Computed values

Formula, Case, Theory, Remark, Result
process H2O2 + GeH4 → H2O + GeH3(OH) in the aqueous phase, "pure water as a continuum only, non-dissociated solutes at 1 mol/L", r2SCAN-D4/SMD//B3LYP-D4, checked against only a few measurements, free-energy change ΔG from reactants to products at 25 °C -351.1 kJ mol⁻¹
the aqueous reaction SiF3(NHSiH3) + H2O → SiH3(NH2) + SiF3(OH), "undissociated molecules at 1 mol/L in pure water, no explicit solvent", PBE0-D3(BJ)/SMD//B3LYP-D4, checked against only a few measurements, free-energy change ΔG from reactants to products at 25 °C -28.5 kJ mol⁻¹
the aqueous reaction H2O2 + H10Si5 (SMILES [SiH2]1[SiH2][SiH2][SiH2][SiH2]1) → H2O + H10OSi5 (SMILES O1[SiH2][SiH2][SiH2][SiH2][SiH2]1), "undissociated molecules at 1 mol/L in pure water, no explicit solvent", LC-ωPBE-D3(BJ)/SMD//B3LYP-D4, checked against only a few measurements, free-energy change ΔG from reactants to products at 25 °C -477.9 kJ mol⁻¹
process CH3C(O)OOH + GeH2F(GeH3) → CH3COOH + GeHF(OH)(GeH3) in the aqueous phase, "pure water as a continuum only, non-dissociated solutes at 1 mol/L", ωB97M-V/SMD//B3LYP-D4, checked against only a few measurements, free-energy change ΔG from reactants to products at 25 °C -379.2 kJ mol⁻¹; Eel(products) − Eel(reactants) -389.6 kJ mol⁻¹
the aqueous reaction HCl + SiH2(GeH3)2 → SiH2Cl(GeH3) + GeH4, "undissociated molecules at 1 mol/L in pure water, no explicit solvent", ωB97M-V/SMD//B3LYP-D4, checked against only a few measurements, free-energy change ΔG from reactants to products at 25 °C -70.3 kJ mol⁻¹; Eel(products) − Eel(reactants) -66.8 kJ mol⁻¹
the aqueous reaction CH3C(O)OOH + Si(CH3)(OSiH3)3 → CH3COOH + Si(OCH3)(OSiH3)3, "undissociated molecules at 1 mol/L in pure water, no explicit solvent", LC-ωPBE-D3(BJ)/SMD//B3LYP-D4, checked against only a few measurements, free-energy change ΔG from reactants to products at 25 °C -325.9 kJ mol⁻¹
the aqueous reaction NH2OH + Si(OH)2(GeH3)2 → Si(OH)2(GeH3)(ONH2) + GeH4, "undissociated molecules at 1 mol/L in pure water, no explicit solvent", PBE0-D3(BJ)/SMD//B3LYP-D4, checked against only a few measurements, free-energy change ΔG from reactants to products at 25 °C -79.0 kJ mol⁻¹
aq. reaction forming Nb(O)(OH)2(NH2) plus Nb(O)Cl(OH)2 from HCl plus Nb(O)(OH)2(NHNb(O)(OH)2), "pure water as a continuum only, non-dissociated solutes at 1 mol/L", ωB97M-V/SMD//B3LYP-D4, checked against only a few measurements, free-energy change ΔG from reactants to products at 25 °C -83.3 kJ mol⁻¹; Eel(products) − Eel(reactants) -88.9 kJ mol⁻¹